Simulation summary

Crystal, Symmetry, Case, Method, Result
Al2Ca3O6, R-3, (01-12) surface, r²SCAN, surface energy 1.25 J/m²
N2S3O, P212121, -, r2SCAN+rVV10, volume 18.8 Å³ per atom
SnPdS, P213, (100) surface, r²SCAN, ionization energy 5.13 eV
CuIr2, P-3m1, (01-13) surface, r²SCAN, surface energy 2.61 J/m²
SnCa3F2, Pnma, temperature: 300, r²SCAN, lattice thermal conductivity along c at 300 K by the Boltzmann equation in r2SCAN 3.16 W/(m K)
BeSiAsP, Cc, (22-3) surface, r²SCAN, surface energy 1.14 J/m²
AlSiTe, R-3m, -, ensemble Monte Carlo (on r2SCAN's valleys corrected by HSE06), electron mobility along the field by Monte Carlo 39 cm²/(V s); mean energy of electrons at 20 kV/cm 0.040 eV; mean velocity of electrons over their first 50 nm at 20 kV/cm 0.07 10⁷ cm/s; drift velocity of electrons at 20 kV/cm 0.0735 10⁷ cm/s
InAlB2O6, R-3, -, r²SCAN, volume 9.1 Å³ per atom